Computed values

Co₂ScGe₄ (Pnma, #62) by r²SCAN → N_3d(EF) of Sc in states/(eV·Sc atom) 0.34, N_3d(EF) of Co in states/(eV·Co atom) 0.39, N_4s(EF) of Ge in states/(eV·Ge atom) 0.026, N_4p(EF) of Ge in states/(eV·Ge atom) 0.14
Ag₄Y₃Si₄ (Immm, #71) by r²SCAN → N_4d(EF) of Y in states/(eV·Y atom) 0.70, N_4d(EF) of Ag in states/(eV·Ag atom) 0.069, N_3p(EF) of Si in states/(eV·Si atom) 0.30
BiZn₃Au₄Sr₂ (P4̄m2, #115) by r²SCAN → N_4d(EF) of Sr in states/(eV·Sr atom) 0.51, N_5d(EF) of Au in states/(eV·Au atom) 0.066, N_3d(EF) of Zn in states/(eV·Zn atom) 0.005, N_6s(EF) of Bi in states/(eV·Bi atom) 0.046, N_6p(EF) of Bi in states/(eV·Bi atom) 0.47
UMnNaSe₄ (Imma, #74) by r2SCAN+rVV10 → N_3d(EF) of Mn in states/(eV·Mn atom) 0.30, N_6d(EF) of U in states/(eV·U atom) 0.096, N_5f(EF) of U in states/(eV·U atom) 1.46, N_4p(EF) of Se in states/(eV·Se atom) 0.22
Zr₂ScB₆ (P6/mmm, #191) by r²SCAN → N_3d(EF) of Sc in states/(eV·Sc atom) 0.36, N_4d(EF) of Zr in states/(eV·Zr atom) 0.35, N_2p(EF) of B in states/(eV·B atom) 0.064
InPt₂La₆ (C2/m, #12) by r²SCAN → N_5d(EF) of La in states/(eV·La atom) 0.86, N_4f(EF) of La in states/(eV·La atom) 0.11, N_5d(EF) of Pt in states/(eV·Pt atom) 0.13, N_5s(EF) of In in states/(eV·In atom) 0.017, N_5p(EF) of In in states/(eV·In atom) 0.48
PdNi₂Ca (R3̄m, #166) by r²SCAN → N_3d(EF) of Ca in states/(eV·Ca atom) 0.14, N_3d(EF) of Ni in states/(eV·Ni atom) 0.87, N_4d(EF) of Pd in states/(eV·Pd atom) 0.20
Ca2Au5Zn4 (Immm) by r²SCAN → N_3d(EF) of Ca in states/(eV·Ca atom) 0.34, N_5d(EF) of Au in states/(eV·Au atom) 0.074, N_3d(EF) of Zn in states/(eV·Zn atom) 0.006
Y4Rh3Ga16 (P4/mmm) by r²SCAN → N_4d(EF) of Y in states/(eV·Y atom) 0.20, N_4d(EF) of Rh in states/(eV·Rh atom) 0.16, N_4s(EF) of Ga in states/(eV·Ga atom) 0.021, N_4p(EF) of Ga in states/(eV·Ga atom) 0.12
AgZn5Al6 (Cmmm) by r²SCAN → N_4d(EF) of Ag in states/(eV·Ag atom) 0.066, N_3d(EF) of Zn in states/(eV·Zn atom) 0.013, N_3p(EF) of Al in states/(eV·Al atom) 0.28
Mg3Ag5 (P4/mmm) by r²SCAN → N_4d(EF) of Ag in states/(eV·Ag atom) 0.028
AgPt₂Ir (R3̄m, #166) by r²SCAN → N_5d(EF) of Ir in states/(eV·Ir atom) 1.21, N_5d(EF) of Pt in states/(eV·Pt atom) 0.79, N_4d(EF) of Ag in states/(eV·Ag atom) 0.066
AlTi₂HfC (P4/mmm, #123) by r²SCAN → N_5d(EF) of Hf in states/(eV·Hf atom) 0.79, N_3d(EF) of Ti in states/(eV·Ti atom) 1.13, N_3p(EF) of Al in states/(eV·Al atom) 0.068, N_2p(EF) of C in states/(eV·C atom) 0.063
Ga₇Pt₄La₃ (C2/m, #12) by r²SCAN → N_5d(EF) of La in states/(eV·La atom) 0.70, N_4f(EF) of La in states/(eV·La atom) 0.094, N_5d(EF) of Pt in states/(eV·Pt atom) 0.21, N_4s(EF) of Ga in states/(eV·Ga atom) 0.050, N_4p(EF) of Ga in states/(eV·Ga atom) 0.42
Ga₃Zn₃Pd₂Ir (P6̄2m, #189) by r²SCAN → N_5d(EF) of Ir in states/(eV·Ir atom) 0.39, N_4d(EF) of Pd in states/(eV·Pd atom) 0.16, N_3d(EF) of Zn in states/(eV·Zn atom) 0.009, N_4s(EF) of Ga in states/(eV·Ga atom) 0.063, N_4p(EF) of Ga in states/(eV·Ga atom) 0.30
Mo₃Hf₂B₄ (Pnma, #62) by r²SCAN → N_5d(EF) of Hf in states/(eV·Hf atom) 0.23, N_4d(EF) of Mo in states/(eV·Mo atom) 0.40, N_2p(EF) of B in states/(eV·B atom) 0.055
Ag2RuO4 (C2/m) by r²SCAN → N_4d(EF) of Ag in states/(eV·Ag atom) 0.083, N_4d(EF) of Ru in states/(eV·Ru atom) 0.80, N_2p(EF) of O in states/(eV·O atom) 0.16
AuZnIn4 (P4/mmm) by r²SCAN → N_5d(EF) of Au in states/(eV·Au atom) 0.082, N_3d(EF) of Zn in states/(eV·Zn atom) 0.012, N_5s(EF) of In in states/(eV·In atom) 0.12, N_5p(EF) of In in states/(eV·In atom) 0.34
Ba2Pd4AuSb3 (P-4m2) by r²SCAN → N_5d(EF) of Ba in states/(eV·Ba atom) 0.41, N_4d(EF) of Pd in states/(eV·Pd atom) 0.33, N_5d(EF) of Au in states/(eV·Au atom) 0.094, N_5s(EF) of Sb in states/(eV·Sb atom) 0.036, N_5p(EF) of Sb in states/(eV·Sb atom) 0.59
TaSc₅N₆ (C2/m, #12) by r²SCAN → N_3d(EF) of Sc in states/(eV·Sc atom) 0.26, N_5d(EF) of Ta in states/(eV·Ta atom) 0.55, N_2p(EF) of N in states/(eV·N atom) 0.069
BiLa₆P₂Se₃ (C2/m, #12) by r2SCAN+rVV10 → N_5d(EF) of La in states/(eV·La atom) 0.58, N_4f(EF) of La in states/(eV·La atom) 0.095, N_6s(EF) of Bi in states/(eV·Bi atom) 0.002, N_6p(EF) of Bi in states/(eV·Bi atom) 0.12, N_3p(EF) of P in states/(eV·P atom) 0.047, N_4p(EF) of Se in states/(eV·Se atom) 0.056
PdCa₄N (C2/c, #15) by r²SCAN → N_3d(EF) of Ca in states/(eV·Ca atom) 0.30, N_4d(EF) of Pd in states/(eV·Pd atom) 0.054, N_2p(EF) of N in states/(eV·N atom) 0.14
Zn₃V₄Zr₂C₃ (C2/c, #15) by r²SCAN → N_4d(EF) of Zr in states/(eV·Zr atom) 0.57, N_3d(EF) of V in states/(eV·V atom) 0.86, N_3d(EF) of Zn in states/(eV·Zn atom) 0.015, N_2p(EF) of C in states/(eV·C atom) 0.060
Pa₂F₉ (I4̄3m, #217) by r²SCAN → N_6d(EF) of Pa in states/(eV·Pa atom) 0.016, N_5f(EF) of Pa in states/(eV·Pa atom) 3.37, N_2p(EF) of F in states/(eV·F atom) 0.035